DFT results

In4GaP5 [Imm2]
functional: PET-OMAD-S+D3(BJ) (machine-learned potential)
V/N: 24 Å³/atom